First-principles data

tetragonal MgGeP$_2$ in #115, ε_[100] = -1.5%, uniaxial / PBEsol / minimum optical phonon frequency ω$_{min}$ at the Γ point (imaginary modes negative): 86.28 cm^-1
Ga3BP4 in P-4m2, +2.25% biaxial strain in the (001) plane / HSE06 / minimum optical phonon frequency ω$_{min}$ at the Γ point (imaginary modes negative): 96.68 cm^-1
Sr2N2Cl in C2/c / HSE06 / minimum optical phonon frequency ω$_{min}$ at the Γ point (imaginary modes negative): 83.83 cm^-1
tetragonal TlAlS$_2$ in #119 / PBEsol / minimum optical phonon frequency ω$_{min}$ at the Γ point (imaginary modes negative): 48.31 cm^-1 / direction-averaged lattice contribution to the thermal conductivity at 300 K: 2.193 W/m·K / κ$_L$ perpendicular to c at 300 K: 2.942 W/m·K / lattice contribution to the c-axis thermal conductivity at 300 K: 0.694 W/m·K / average lattice thermal conductivity of the isotopically pure crystal at 300 K: 2.204 W/m·K
tetragonal Ag$_2$CuAsO$_4$ in #82 / PBEsol / minimum optical phonon frequency ω$_{min}$ at the Γ point (imaginary modes negative): -61.15 cm^-1
orthorhombic WZr$_2$TiN$_4$ in #25 / PBEsol / minimum optical phonon frequency ω$_{min}$ at the Γ point (imaginary modes negative): 144.5 cm^-1 / electron-phonon coupling constant λ: 0.470 / electron MFP at 300 K: 4.448 nm
rhombohedral Ra$_2$LaSbO$_6$ in #148, lattice fixed to that of Ra$_2$LaBiO$_6$ / SOGGA / minimum optical phonon frequency ω$_{min}$ at the Γ point (imaginary modes negative): 32.56 cm^-1 / ⟨ε$_∞$⟩: 4.476 / orientationally averaged refractive index in the long-wavelength limit: 2.116 / refractive index difference n$_e$ − n$_o$: -0.005
tetragonal Ga$_4$BAs$_5$ in #119, +2% [100] uniaxial strain, lateral dimensions fixed / CHGNet 0.3.0 (machine-learned potential) / minimum optical phonon frequency ω$_{min}$ at the Γ point (imaginary modes negative): -73.32 cm^-1